Calculated properties

When WCoP2 (space group P63/mmc) is calculated with r²SCAN, the DOS at the Fermi level is 0.47 per eV per atom.
We ran r²SCAN on VPt6Ga (space group P4/mmm) and found that its DOS at the Fermi level is 0.63 per eV per atom.
When Sc4HfN5 (space group Immm) is calculated with r²SCAN, the DOS at the Fermi level is 0.13 per eV per atom.
When Ta2GaB (space group P63/mmc) is calculated with r²SCAN, the DOS at the Fermi level is 0.21 per eV per atom.